DFT results

| crystal | symmetry | experiment | functional | result |
|---|---|---|---|---|
| BaSrMgTeO6 | F-43m, #216 | - | r²SCAN shifted to the HSE06 gap | static index of refraction (electronic only) 1.87; high-frequency relative permittivity 3.50; real part of the complex refractive index at 589 nm 1.90; reciprocal dispersive power 49; direct absorption edge (α = 1 μm⁻¹) 4.84 eV; calculated E_onset − E_g 0.66 eV |
| Pb4HgBr8 | C2/m | - | r²SCAN+rVV10 shifted to the HSE06 gap | static index of refraction (electronic only) 2.19; high-frequency relative permittivity 4.82; real part of the complex refractive index at 589 nm 2.32; optical birefringence (λ → ∞) 0.052; birefringence value (Δn) at λ = 589 nm 0.061; direct absorption edge (α = 1 μm⁻¹) 2.91 eV |
| CsAgMoBr6 | C2, #5 | - | r²SCAN+U+rVV10 shifted to the HSE06 gap | static index of refraction (electronic only) 2.17; high-frequency relative permittivity 4.72; real part of the complex refractive index at 589 nm 1.96; optical birefringence (λ → ∞) 0.430; birefringence value (Δn) at λ = 589 nm 0.646; direct absorption edge (α = 1 μm⁻¹) 0.86 eV |
| cotunnite (lead chloride) | - | refractive index = 2.217 (cotunnite, at 589 nm, natural mineral), electronic permittivity = 4.5 (square of refractive index) | r²SCAN+rVV10 shifted to the HSE06 gap | static index of refraction (electronic only) 2.20; high-frequency relative permittivity 4.84; real part of the complex refractive index at 589 nm 2.29; optical birefringence (λ → ∞) 0.057; birefringence value (Δn) at λ = 589 nm 0.065; reciprocal dispersive power 20 |
| BaHgSiS4 | Ama2, #40 | - | r²SCAN+rVV10 shifted to the HSE06 gap | static index of refraction (electronic only) 2.27; high-frequency relative permittivity 5.14; real part of the complex refractive index at 589 nm 2.37; optical birefringence (λ → ∞) 0.179; birefringence value (Δn) at λ = 589 nm 0.205; reciprocal dispersive power 15 |
| NaIO3 | Pnma | refractive index = 1.58 (orthorhombic, at 589 nm, least principal value) | r²SCAN shifted to the HSE06 gap | static index of refraction (electronic only) 1.87; high-frequency relative permittivity 3.49; real part of the complex refractive index at 589 nm 1.91; optical birefringence (λ → ∞) 0.194; birefringence value (Δn) at λ = 589 nm 0.213; reciprocal dispersive power 29 |
| gamma-lithium beryllium silicate | - | Li2BeSiO4 (liberite, Pc): refractive index = 1.638 (at 589 nm, greatest principal value) | r²SCAN shifted to the HSE06 gap | static index of refraction (electronic only) 1.60; high-frequency relative permittivity 2.55; real part of the complex refractive index at 589 nm 1.61; optical birefringence (λ → ∞) 0.013; birefringence value (Δn) at λ = 589 nm 0.014; reciprocal dispersive power 84 |
| UBr3Cl | C2/m, #12 | - | r²SCAN+rVV10 shifted to the HSE06 gap | static index of refraction (electronic only) 1.94; high-frequency relative permittivity 3.76; real part of the complex refractive index at 589 nm 2.01; optical birefringence (λ → ∞) 0.105; birefringence value (Δn) at λ = 589 nm 0.127; direct absorption edge (α = 1 μm⁻¹) 2.82 eV |
| NbVS4 | Pm, #6 | - | r²SCAN+rVV10 shifted to the HSE06 gap | static index of refraction (electronic only) 3.71; high-frequency relative permittivity 13.8; real part of the complex refractive index at 589 nm 3.21; optical birefringence (λ → ∞) 0.678; birefringence value (Δn) at λ = 589 nm 0.743; direct absorption edge (α = 1 μm⁻¹) 1.04 eV |
| Cs3SbSe4 | Pnma | - | r²SCAN+rVV10 shifted to the HSE06 gap | static index of refraction (electronic only) 2.11; high-frequency relative permittivity 4.46; real part of the complex refractive index at 589 nm 2.27; optical birefringence (λ → ∞) 0.045; birefringence value (Δn) at λ = 589 nm 0.095; direct absorption edge (α = 1 μm⁻¹) 2.73 eV |
| Cs3LaF6 | C2/m, #12 | - | r²SCAN shifted to the HSE06 gap | static index of refraction (electronic only) 1.48; high-frequency relative permittivity 2.18; real part of the complex refractive index at 589 nm 1.48; optical birefringence (λ → ∞) 0.003; birefringence value (Δn) at λ = 589 nm 0.003; reciprocal dispersive power 78 |
| C20H22N2O | P1 | - | r²SCAN+rVV10 shifted to the HSE06 gap | static index of refraction (electronic only) 1.73; high-frequency relative permittivity 3.00; real part of the complex refractive index at 589 nm 1.77; optical birefringence (λ → ∞) 0.089; birefringence value (Δn) at λ = 589 nm 0.105; reciprocal dispersive power 24 |
| GeBr2F10 | P21/c | - | r²SCAN+rVV10 shifted to the HSE06 gap | static index of refraction (electronic only) 1.62; high-frequency relative permittivity 2.62; real part of the complex refractive index at 589 nm 1.64; optical birefringence (λ → ∞) 0.217; birefringence value (Δn) at λ = 589 nm 0.232; reciprocal dispersive power 40 |
| RbYHgTe3 | Cmcm, #63 | - | r²SCAN+rVV10 shifted to the HSE06 gap | static index of refraction (electronic only) 2.70; high-frequency relative permittivity 7.31; real part of the complex refractive index at 589 nm 3.11; optical birefringence (λ → ∞) 0.240; birefringence value (Δn) at λ = 589 nm 0.333; direct absorption edge (α = 1 μm⁻¹) 1.88 eV |
| Cs3Ti2Br9 | Cmc2_1, #36 | - | r²SCAN+U+rVV10 shifted to the HSE06 gap | static index of refraction (electronic only) 1.89; high-frequency relative permittivity 3.58; real part of the complex refractive index at 589 nm 1.96; optical birefringence (λ → ∞) 0.022; birefringence value (Δn) at λ = 589 nm 0.036; direct absorption edge (α = 1 μm⁻¹) 2.48 eV |
| Na2Ag2NpS4 | C2/m, #12 | - | r²SCAN shifted to the HSE06 gap | static index of refraction (electronic only) 2.39; high-frequency relative permittivity 5.71; real part of the complex refractive index at 589 nm 2.62; optical birefringence (λ → ∞) 0.270; birefringence value (Δn) at λ = 589 nm 0.447; direct absorption edge (α = 1 μm⁻¹) 2.34 eV |